DFT results

We ran TASK on CaAg2 [Imma] (remark: not checked against measurements) and found that its Sharvin conductance per unit area through the (001) plane is 0.476 ×10¹⁵ S/m², its Sharvin conductance per unit area through the (100) plane is 0.540 ×10¹⁵ S/m², its Sharvin conductance per unit area through the (010) plane is 0.413 ×10¹⁵ S/m², its Sharvin conductance per unit area through the (110) plane is 0.535 ×10¹⁵ S/m², its Sharvin conductance per unit area through the (101) plane is 0.535 ×10¹⁵ S/m² and its Sharvin conductance per unit area through the (011) plane is 0.440 ×10¹⁵ S/m².